With r2SCAN meta-GGA, we obtain for a neutral molybdenum vacancy defect ($\mathrm{Vac_{Mo}}$) (site 1 of 3) in TaWMo$_6$ [P4/mmm, tetragonal] (cell size N$_{atoms}$ = 32) an avg. 1NN radial relaxation around the defect (+ outward, − inward) of -0.017 angstrom and a largest host-atom relaxation distance of 0.024 angstrom.
With r2SCAN meta-GGA, we obtain for phosphorus substituting for sulfur ($\mathrm{P_{S}}$) (site 2 of 3) in Sr$_2$ZnS$_3$ [Pnma, orthorhombic] (1 out of 24) a ΔE$_{sub}$ of 3.2 eV.
Calculations on the (11$\bar{2}$0) surface of Li$_6$NCl$_3$ [P$\bar{3}$m1, trigonal] (5.4 Å thick) with HSE06 hybrid DFT yield a VBM depth below vacuum of 3.9 eV.
Calculations on chromium substituting for manganese ($\mathrm{Cr_{Mn}}$) in TaMnB$_4$ [P6/mmm, hexagonal] (1 out of 8) with DFT (PBEsol) yield a ΔE$_{sub}$ of -0.2 eV.
With DFT (PBEsol), we obtain for the (11$\bar{2}$0) surface of LiBaBi [P6$_3$/mmc, hexagonal] (12.4 Å thick) a conduction band minimum below the vacuum level of 3.0 eV.
Calculations on Be$_4$Sn$_4$P$_4$Bi$_3$Sb [P1, triclinic] with HSE06 hybrid DFT yield a mean atomic volume of 24 Å³/atom.
Calculations on the (11$\bar{2}$0) surface of TiAuAl [P$\bar{6}$m2, hexagonal] (6.5 Å thick) with DFT (PBEsol) yield a DOS within ~0.2 eV of E$_F$ of 1.120 states/eV per atom.
With DFT (PBEsol), we obtain for hydrogen substituting for oxygen ($\mathrm{H_{O}}$) in ZnO (1 out of 24) a theoretical largest energy gap near the Fermi level of 1.114 eV and a theoretical energy gap between occupied and unoccupied states of 0.000 eV. Measurements on undoped ZnO (wurtzite, P63mc) find a band gap of 3.37 eV (bulk).
Calculations on a neutral oxygen vacancy defect ($\mathrm{Vac_{O}}$) (site 1 of 8) in HfSn$_2$GeO$_8$ [Cm, monoclinic] (36-atom simulation cell, with respect to the elemental phases) with DFT (PBEsol) yield an E$_{form}$ of 4.1 eV.
Calculations on a slab cut parallel to the (101) plane of Fe$_4$CoSi (slab thickness of about 11 Å, indexed in the ordered cell, Fe atoms nearest the surface replaced with Mn) with r2SCAN meta-GGA yield a work function Φ of 3.8 eV.
With DFT (PBEsol), we obtain for the neutral copper interstitial ($\mathrm{Cu_{i}}$) in Rb$_4$Fe$_2$S$_5$ [P$\bar{1}$, triclinic] (cell size N$_{atoms}$ = 44) (remark: not the ground state; doubtful) a largest host-atom relaxation distance of 0.772 angstrom.
Calculations on ScNi$_6$Si$_6$ [P6/mmm, hexagonal] with OFR2 yield an E$_f$ of -0.6 eV atom⁻¹.
With DFT-LDA, we obtain for Mn$_2$GeSe$_4$ [I$\bar{4}$2m, tetragonal] (remark: not the ground state) a total magnetic moment per atom of 1.4 μB/atom.
Calculations on the neutral carbon interstitial ($\mathrm{C_{i}}$) in Ru$_6$Pt [C2/m, monoclinic] (Ru-rich limit, 35-atom supercell) with BEEF-vdW (remark: doubtful: it includes the strain energy of another functional's geometry) yield an E$_{form}$ of 0.8 eV.
Calculations on a neutral scandium vacancy defect ($\mathrm{Vac_{Sc}}$) (next to 2 As, 1 Se and 3 Te) in Sc$_6$As$_2$Te$_3$Se [C2/m, monoclinic] (36-atom simulation cell, with respect to the elemental phases) with MACE-MPA-0 (machine-learned potential) yield an E$_{form}$ of 1.5 eV.
With HSE06 hybrid DFT, we obtain for Ti$_3$VMoC$_5$ [Cm, monoclinic] a theoretical band-gap energy of 0.0 eV.
Calculations on the (010) surface of MgBeSe$_2$ [Cm, monoclinic] (9.6 Å thick) with DFT (PBEsol) yield a surface energy per unit area of 0.5 J/m2.
With DFT (PBEsol), we obtain for the (110) surface of MnPd$_3$Al$_4$ [P4/mmm, tetragonal] (8.4 Å thick) a surface energy per unit area of 1.5 J/m2.
Calculations on a nanosheet of SiTe [Cmc2$_1$, orthorhombic] (1-layer-thick film) with HISS+SOC yield a theoretical band-gap energy of 1.4 eV. Experiment gives bulk SiTe (amorphous) an optical gap of 1.24 eV (mobility edge to mobility edge transition, pump-probe reflectivity).
Calculations on NbCo$_2$Cu [Fm$\bar{3}$m, cubic] with HSE06 hybrid DFT (remark: doubtful: it includes the strain energy of another functional's geometry) yield an E$_f$ of 0.3 eV atom⁻¹.
With r2SCAN meta-GGA, we obtain for the (110) surface of Pd$_2$Ni [Immm, orthorhombic] (10.8 Å thick) a work function Φ of 4.8 eV.
With r2SCAN meta-GGA, we obtain for the (11$\bar{2}$0) surface of Pt$_2$PdNi$_4$ [R3m, rhombohedral] (6.6 Å thick) a surface energy per unit area of 2.0 J/m2.
With r2SCAN meta-GGA, we obtain for neutral interstitial zirconium ($\mathrm{Zr_{i}}$) in Zr$_2$Mo$_2$C$_3$ [R3m, rhombohedral] (28-atom simulation cell, with respect to the elemental phases) an E$_{form}$ of 4.0 eV.
With r2SCAN meta-GGA, we obtain for gold substituting for copper ($\mathrm{Au_{Cu}}$) (site 1 of 2) in PtCu$_6$Zn [P$\bar{6}$m2, hexagonal] (1 out of 18) a DOS within ~0.4 eV of E$_F$ of 0.328 states/eV per atom.